When an ordered monolayer of the alkene C20H40 (Si-H* + R-CH=CH2 → Si-CH2CH2R*, R = octadecyl) on H-passivated Si(111) surface with one H per top-layer Si (coverage 3.13 molecules nm⁻², 2 per surface cell) is calculated with optB88-vdW on rev-vdW-DF2 geometries (remark: this kind of calculation missed its lab check; such changes were mostly too negative), the vacuum level shift ΔE_vac on coating, excluding band bending is -0.68 eV.
When the jump of one matrix copper atom into an adjacent vacant copper site in Cu3Al (Pmmn) (2b-to-4e migration on the copper sublattice over 2.57 Å, displacement (0, -0.25, 0.5) in units of the lattice vectors, b axis longer than a) is calculated with RPBE (remark: not checked against measurements), the forward hop barrier is 0.57 eV and the energy barrier for the reverse jump is 0.61 eV.
When the iron–vacancy complex (Fe_Ga–V_Ga) in α-GaN (charge -3, spin 5/2, about C1 symmetry, nucleus: Ga with 4 N at 1.86 to 1.98 Å, 3.13 Å from the atom with the most spin) is calculated with PBEsol on HSE06 geometries, the ⁶⁹Ga quadrupolar coupling constant C_Q is -23.7 MHz and the net spin within the atom's Voronoi cell is 0.030 electrons.
We ran LC-ωPBE-D3(BJ)/SMD//B3LYP-D4 on the aqueous cleavage of the Si-O bond of Si(CH=CH2)(OH)2-OSiH3 (a cluster model of a low-k film or a silane's monolayer) by H3PO4 (3 additional explicit water molecules, 1 M etchant, associative mechanism) (remark: this method missed its lab check) and found that its Gibbs free energy barrier at 25 °C (largest rise from the reactants or any preceding minimum) is 80.7 kJ/mol and its log10 of the Eyring rate constant per bond (s⁻¹) at 25 °C and 1 M etchant is -1.3.
When cyclo-[CH(SiCl3)CHCHCHCH] on Si-terminated NbSi2(10-12) is calculated with rev-vdW-DF2, the shortest adsorbate-to-substrate C–Si bond distance is 1.93 Å, the shortest adsorbate-to-substrate C–Nb bond distance is 2.56 Å, the d(Cl–Si) in the adsorbate is 2.05 Å, the d(Si–C) in the adsorbate is 1.87 Å and the r_max(C–C), adsorbate-internal bonds is 1.56 Å.
We ran HSE06 on r²SCAN+rVV10 geometries on Pca2₁ HfO2 with 12.5% Gd on cation sites, compensated by vacancies on 3.12% of O sites (film orientation (111), +2% biaxial strain, Hf28Gd4O62 simulation cell, one quasi-random structure) (remark: not checked against measurements; 4f levels left out) and found that its computed energy band gap (counting any defect levels) is 5.36 eV.
When the tungsten–vacancy complex (W_In–V_Ga) in InGaZnO4 (P2/m) (Ga and Zn ordered in rows, charge +2, spin 1, on the In site with 6 O at a mean 2.19 Å, about C1 symmetry, nucleus: In with 6 O at 2.11 to 2.29 Å, 4.99 Å from the atom with the most spin) is calculated with PBEsol on HSE06 geometries (remark: the isotropic part lacks core polarization), the Fermi contact hyperfine parameter a of ¹¹⁵In is -8.34 MHz and the ¹¹⁵In dipolar hyperfine coupling T (A∥ = A_iso + 2T) is 0.07 MHz.
We ran RPBE//PBE0-D3(BJ) on the gas-phase reaction Al(C2H5)2(hfac) → AlH(C2H5)(hfac) + C2H4 (hfac: hexafluoroacetylacetonate) (remark: not checked against measurements) and found that its reaction enthalpy at 298 K is 97.4 kJ/mol.
When the reaction Si-N + HF → Si-F + H-N of one molecule with one Si-N bond in Si2N2O in the amorphous state (attack on Si bonded to 4 N, cleaving one typical 1.75 Å bond to N that links 3 Si, at 109° and 121° to that bond) is calculated with PBE0-D3(BJ) on r²SCAN+rVV10 geometries (remark: not checked against measurements; a learned potential made the glass), the relative energy ΔE of the reactant complex (free gas + empty glass = 0) is -0.30 eV.
We ran LDA + Landauer transport on Mn on the Al site at the Σ3 (112)[1-10] symmetric tilt grain boundary of CsCl-type RuAl (2.29 at/nm² of solute) (remark: the same calculation in r2SCAN missed its lab check on pure metals' clean boundaries; what a magnetic solute adds depends strongly on the functional; the functionals differ on the solute's moment; may not be converged) and found that its AR_↑ is 2.16 fΩ m² and its AR_↓ is 1.63 fΩ m².
When the reaction [C2H3O2]* + Ru(EtCp)(NC4H4) → EtCp* + [C2H3O2]Ru(NC4H4)* (Ru(EtCp)(NC4H4) = (ethylcyclopentadienyl)(pyrrolyl)ruthenium) at a full inhibitor layer of acetic acid (bound by AcOH → C2H3O2* + ½ H2; 7.6 per nm²), less one molecule per cell, on bare Ru(0001) (1.57 nm² cell) is calculated with optB88-vdW//r²SCAN+rVV10 (remark: not checked against measurements; from a constrained structure, not a true saddle), the ΔE_TS (vs. separated reactants) is 4.26 eV and the activation barrier relative to the adsorbed state is 5.04 eV.
When rhodium-vacancy-assisted migration of rhodium-site gold in fcc Rh (path: the lowest for long-range travel) is calculated with RPBE, the migration energy ΔE_m is 1.77 eV.
When GaN (wurtzite), Sc content 25% of cation sites (film orientation (0001), 0% biaxial strain, Ga36Sc12N48 simulation cell, one quasi-random structure) is calculated with PBEsol (remark: not checked against measurements), the piezoelectric coupling coefficient k_t^2 is 6.8 %.
When pyridine adsorbed on Ge(100)-(2×1), with one OH and one H on each dimer, and every OH on the same side of the row (coverage 0.78 × 10¹⁴ cm⁻², molecular state) is calculated with RPBE-D3//r²SCAN+rVV10 (remark: not checked against measurements), the binding energy to the surface (negative if bound) is -0.64 eV.
We ran ωB97M-V//ωB97X-D3(BJ) on gaseous RhCp(CO)(NMe3) (name: carbonyl(cyclopentadienyl)(trimethylamine)rhodium) (remark: not checked against measurements) and found that its ionization energy without geometry relaxation is 6.28 eV, its adiabatic ionization energy (AIE) is 6.02 eV, its EA_adiab is 0.13 eV and its anion VDE is 1.27 eV.
When gaseous MoO(Me-amd) (name: (N,N'-dimethylacetamidinato)oxomolybdenum) is calculated with r²SCAN-D4//ωB97X-D3(BJ) (remark: not checked against measurements), the ionization energy without geometry relaxation is 6.69 eV, the adiabatic ionization energy (AIE) is 6.46 eV and the EA_v is 0.22 eV.
When aqueous Si-O scission with OH⁻ as the etching species (SiF3-OSi(OH)3 cluster for SiO2) (3 additional explicit water molecules, 1 M etchant, associative mechanism) is calculated with PBE0-D3(BJ)/SMD//B3LYP-D4 (remark: this method missed its lab check), the Gibbs free energy barrier at 25 °C (largest rise from the reactants or any preceding minimum) is 68.9 kJ/mol and the log10 of the Eyring rate constant per bond (s⁻¹) at 25 °C and 1 M etchant is 0.7.
We ran PBEsol (partly with r²SCAN force constants) + T-matrix and Boltzmann transport on an aluminum substitutional on germanium in tetragonal GeO2 (direction-averaged, q = -1, n_def = 1e20 cm⁻³, carrier-phonon scattering not included) (remark: the same calculation in r2SCAN missed its lab check on dopants that give free carriers; the defect's scattering is probably a little low) and found that its κ_ph at 300 K for a 20 nm phonon-boundary scattering length is 13.0 W/m·K, its κ_ph at 300 K for a 100 nm phonon-boundary scattering length is 23.1 W/m·K and its κ_ph at 300 K for a 1000 nm phonon-boundary scattering length is 34.6 W/m·K.
When vacancy-mediated migration of cobalt in Ti2AlC (P63/mmc) (substitutional on the Al site, paired with V_Al) is calculated with RPBE on r²SCAN geometries (remark: not checked against measurements; a lower path may be missing; activation energies built on it missed their lab check), the migration barrier within the (001) plane is 0.85 eV and the highest saddle-point energy for solute jumps, relative to the most stable solute–vacancy pair is 0.35 eV.
We ran B2GP-PLYP-D3(BJ)//ωB97X-D3(BJ) on the gas-phase dissociation InMe(OH2) → In(OH2) + CH3 (remark: not checked against measurements) and found that its BDE at 0 K is 2.27 eV.
We ran DD-r²SCAN on an arsenic substitutional on nitrogen in beta-Si3N4 (3-fold Si-coordinated N site, mean distance 1.73 Å, total magnetic moment 1 μB for q = +1 and 0 μB for q = 0, metastable configuration for q = 0) (remark: one charge is never the lowest (negative U); such values missed their lab check) and found that its emission FWHM at 0 K for electron capture in charge state +1 is 0.63 eV and its PL FWHM (0 K, hole capture, initial charge 0) is 0.59 eV.
When the reaction Ni(dmap)* + H* → Ni* + Hdmap* on Ni(111) (Hdmap: 1-dimethylamino-2-propanol, dmap: 1-dimethylamino-2-propoxide) is calculated with harmonic transition-state theory on RPBE//rev-vdW-DF2, the log10 of the forward reaction rate per site in s⁻¹ at unit coverages and 200 °C is -9.7, the log10 of the forward reaction rate per site in s⁻¹ at unit coverages and 300 °C is -5.8, the log10 of the forward reaction rate per site in s⁻¹ at unit coverages and 400 °C is -3.0 and the log10 of the reverse rate coefficient in s⁻¹ per surface site at 300 °C, for unit coverages of the reacting species is 4.9.
When β-Ga2O3 (C2/m) with F on 1.67% of the O sites (9.5×10²⁰ cm⁻³) (periodic array of neutral dopants, site beside 3 Ga (1 of them tetrahedral), at the undoped r2SCAN lattice, a competing form, moved to the site beside 4 Ga, site symmetry m) is calculated with r2SCAN (remark: not checked against measurements), the energy relative to the preferred form with site symmetry m is 0.20 eV, the average F nearest-neighbor distance is 2.187 Å, the shortest F nearest-neighbor distance is 1.943 Å, the maximum nearest-neighbour distance of F is 2.305 Å and the F off-center displacement is 0.16 Å.
We ran PBEsol on rescaled r²SCAN geometries on a free-standing [100] nanowire (d = 1.58 nm) of PtAl (P213) (66-atom Al33Pt33 repeat unit) and found that its g(E_F), electronic density of states per atom at the Fermi level is 0.286 states/(eV atom).